DFT results

Q: What does optB88-vdW//r²SCAN+rVV10 give for the reaction Hf(OtBu)4 → Hf(OtBu)3* + OtBu* (with one of the surface's OH pulled off it and onto the Hf in the product's settled form; Hf(OtBu)4 = tetrakis(tert-butoxo)hafnium) on amorphous InGaZnO₄ with 6.9 OH/nm² (surface cell area 2.33 nm²) (remark: r2SCAN+rVV10 missed its lab check on barriers; a lower path may exist; includes a rearrangement of the surface; one patch of a glass that a learned potential made; the adsorbed molecule has a nearly broken bond; the slab has a lower form)?
A: The surface reaction barrier starting from the adsorbed state is 1.56 eV.

Q: What does rev-vdW-DF2//r²SCAN+rVV10 give for bis(ethylcyclopentadienyl)ruthenium adsorbed on Cl/NH-terminated β-Si₃N₄(0001) (6.0 Cl nm⁻², 6.0 NH nm⁻²) (surface cell area 1.50 nm²) (remark: not checked against measurements)?
A: The ΔE_ads for the molecularly adsorbed state (negative = stable) is -0.53 eV.

Task: estimate the transition-state theory on r²SCAN+rVV10 result for tetrakis(dimethylamido)zirconium adsorbed on a full inhibitor layer of aniline (bound by aniline → C6H6N* + ½ H2; 2.7 per nm²) on bare W(110) surface (1.48 nm² periodic slab, gas held at 10 Pa) (remark: not checked against measurements; with estimated vibrations).
Answer: log10(equilibrium coverage) of the molecularly adsorbed species at 250 °C, as a fraction of sites and with reactions neglected -6.2

Q: What does ωB97M-V//r²SCAN+rVV10 give for the reaction Ru(CO)3(tmm·H)* + H2 → Ru(CO)2(tmm·H)(H2)* + CO on Si(100)-(2×1), with one H on each dimer atom, carrying the product of Si-H* + Ru(tmm)(CO)3 → Si-Ru(CO)3(tmm·H)* (surface cell area 1.18 nm²) (remark: not checked against measurements; from a constrained structure, not a true saddle; the precursor's own reaction is doubtful)?
A: The E_TS relative to the separated reactants is 1.21 eV.

Task: estimate the r²SCAN+rVV10 result for MoO2Cl2 adsorbed on a full inhibitor layer of p-toluidine (bound by toluidine → C7H8N* + ½ H2; 5.6 per nm²), less one molecule per cell, on pristine TiN(100) (surface cell area 1.78 nm²) (remark: not checked against measurements; it binds more strongly between the inhibitors).
Answer: ΔE_ads for the molecularly adsorbed state (negative = stable) -0.58 eV

Task: estimate the transition-state theory on r²SCAN+rVV10 (no better than guessing on published processes) result for the initial uptake of bis(ethylcyclopentadienyl)ruthenium with no inhibitor on bare Ru(0001) versus hydroxylated monoclinic HfO2(-111), with 2.3 terminal OH and 2.3 bridging OH per nm² (precursor at 10 Pa) (remark: this method missed its lab check on sticking probabilities; first steps on ideal surfaces, not a film's selectivity; this approach missed its lab check on selectivity; uptake on Ru(0001) may be too high; uptake on crystalline HfO2 may be too high).
Answer: log10 of the uptake rate on Ru(0001) over that on crystalline HfO2 (150 °C) 18.3, log10 of the uptake rate on Ru(0001) over that on crystalline HfO2 (250 °C) 14.6 and log10 of the uptake rate on Ru(0001) over that on crystalline HfO2 (350 °C) 12.5

Q: What does rev-vdW-DF2//r²SCAN+rVV10 give for trimethylgallium adsorbed on a full inhibitor layer of (dimethylamino)trimethylsilane (bound by SiMe3(NMe2) + H* → SiC3H9* + C2H7N; 2.5 per nm²), less one molecule per cell, on amorphous HfO₂ with 6.7 OH/nm² (surface cell area 1.19 nm²) (remark: not checked against measurements; one patch of a glass that a learned potential made)?
A: The ΔE_ads for the molecularly adsorbed state (negative = stable) is -0.83 eV.

Task: estimate the r²SCAN+rVV10 result for the reaction [C6H6N]* + MoF6 → F* + [C6H6N]MoF5* at a full inhibitor layer of aniline (bound by aniline → C6H6N* + ½ H2; 2.6 per nm²) on bare Mo(110) surface (surface cell area 1.54 nm²) (remark: not checked against measurements).
Answer: E_TS relative to the separated reactants -1.41 eV and E(adsorbed products) − E(separated reactants) -1.72 eV